DFT results

- InGaAl4As6 (P3m1), neutral Al-on-As antisite (site 2 of 6), 48-atom cell, from the pure elements: LDA (remark: doubtful: it includes the strain energy of another functional's geometry) defect formation energy 3.2 eV
- Ag3GeMg4 (R-3m), point defect Va_Mg^× (14-fold site), 32-atom simulation cell, with respect to the elemental phases: HSE06 (remark: doubtful: it includes the strain energy of another functional's geometry) defect formation energy 1.1 eV
- GaRh3Sc2 (P-3m1), point defect Va_Rh^× (next to 3 Ga and 5 Sc), 36-atom simulation cell, with respect to the elemental phases: MS0 (remark: doubtful: it includes the strain energy of another functional's geometry) defect formation energy 1.9 eV
- CoIrZr2 (R-3m), point defect Co_Zr^×, 32-atom simulation cell, with respect to the elemental phases: GAM (remark: doubtful: it includes the strain energy of another functional's geometry) defect formation energy 1.9 eV
- Al2CoCu3Ti2 (Pm), point defect Co_Cu^× (next to 3 Al, 2 Co, 2 Cu and 2 Ti), 32-atom simulation cell, with respect to the elemental phases: LDA (remark: doubtful: it includes the strain energy of another functional's geometry) defect formation energy -0.2 eV
- HNaSeZn (R-3m), point defect Na_Zn^×, 32-atom simulation cell, with respect to the elemental phases: HSE06 (remark: doubtful: it includes the strain energy of another functional's geometry) defect formation energy 2.1 eV
- MoNi2Si3 (Pmc2_1), point defect Va_Ni^× (next to 3 Mo, 2 Ni and 5 Si), 24-atom simulation cell, with respect to the elemental phases: MS2 (remark: doubtful: it includes the strain energy of another functional's geometry) defect formation energy 2.1 eV
- Ga2YZn (P4/mmm), point defect Ga_Zn^×, 32-atom simulation cell, with respect to the elemental phases: PET-MAD-S 1.6 (machine-learned potential) defect formation energy -0.3 eV
- As5GaIn4 (Cm), point defect Va_In^× (site 4 of 4), 30-atom simulation cell, with respect to the elemental phases: PBEsol (remark: doubtful) defect formation energy 3.1 eV
- Pt3NiCuAl7 (Amm2), neutral Al vacancy (site 3 of 5), 24-atom cell, from the pure elements: optB88-vdW (remark: doubtful: it includes the strain energy of another functional's geometry) defect formation energy 2.9 eV
- AuCu5Sn4 (P1), point defect Cu_i^×, 30-atom simulation cell, with respect to the elemental phases: r²SCAN+SOC (remark: doubtful: it includes the strain energy of another functional's geometry) defect formation energy 0.1 eV
- GaMg4Pt2Si (P-6m2), point defect Ga_Mg^× (next to 3 Ga, 4 Mg and 4 Pt), 32-atom simulation cell, with respect to the elemental phases: PBEsol defect formation energy 0.5 eV